Calculated properties

When a neutral Pb vacancy in rock-salt PbTe (Fm-3m) (32-atom cell) is calculated with DFT-PBEsol (remark: doubtful), the net spin magnetisation per cell is 0.485 Bohr magnetons and the maximum site-projected spin moment is 0.037 Bohr magnetons.
We ran DFT (LDA) on As substituting for C (site 2 of 6) in ZrSiC2 (P3m1) (1 in 24) (remark: doubtful) and found that its net spin magnetisation per cell is 0.000 Bohr magnetons and its maximum site-projected spin moment is 0.000 Bohr magnetons.
We ran DFT (LDA) on a neutral Se vacancy in MnBi2Se2Te2 (R-3m) (28-atom cell) and found that its net spin magnetisation per cell is 20 Bohr magnetons and its maximum site-projected spin moment is 4.689 Bohr magnetons.
We ran RPBE on a neutral O vacancy (site 6 of 8) in NaV₃O₈ (P2₁/m, monoclinic) (48-atom cell) and found that its net spin magnetisation per cell is 2 Bohr magnetons and its maximum site-projected spin moment is 0.898 Bohr magnetons.
We ran DFT-PBEsol on a neutral Sb-on-Na antisite in NaSbSeTe (R3m) (28-atom cell) (remark: doubtful) and found that its net spin magnetisation per cell is 0.009 Bohr magnetons.
We ran DFT (LDA) on a Sb dopant on a Mg site in rutile MgF₂ (under -2.4% of biaxial strain in the (001) plane, 1 in 8) and found that its net spin magnetisation per cell is 1 Bohr magnetons and its maximum site-projected spin moment is 0.940 Bohr magnetons.
We ran DFT (LDA) on a Pb dopant on an Al site (site 2 of 2) in In₃Al₂NAs₄ (Cm, monoclinic) (1 in 6) (remark: doubtful) and found that its net spin magnetisation per cell is 0.272 Bohr magnetons and its maximum site-projected spin moment is 0.017 Bohr magnetons.
When a Nb dopant on a Hf site in Li₂HfO₃ (C2/m, monoclinic) (25% Nb) is calculated with WC (remark: doubtful: the moment doesn't fit the electron count, so bands are partly filled on this k-mesh), the net spin magnetisation per cell is 0.889 Bohr magnetons and the maximum site-projected spin moment is 0.353 Bohr magnetons.
We ran DFT-PBEsol on an Y dopant on a Zr site in t-ZrO₂ (1 in 8) (remark: doubtful: the moment doesn't fit the electron count, so bands are partly filled on this k-mesh) and found that its net spin magnetisation per cell is 0.893 Bohr magnetons and its maximum site-projected spin moment is 0.063 Bohr magnetons.
When the neutral Li interstitial in Al₃PAs₂ (P3m1, trigonal) (24-atom cell) is calculated with PBEsol+D3(BJ) (remark: doubtful), the net spin magnetisation per cell is 0.297 Bohr magnetons and the maximum site-projected spin moment is 0.020 Bohr magnetons.
When a Bi dopant on a La site (site 1 of 3) in La₃FeO₆ (R3, rhombohedral) (1 in 12) is calculated with DFT-PBEsol, the net spin magnetisation per cell is 20 Bohr magnetons and the maximum site-projected spin moment is 3.963 Bohr magnetons.
When a N dopant on an O site (next to 2 Ge and 1 Ti) in TiGeO₄ (Cmmm, orthorhombic) (12.5% N) is calculated with DFT-PBEsol, the net spin magnetisation per cell is 1 Bohr magnetons and the maximum site-projected spin moment is 0.568 Bohr magnetons.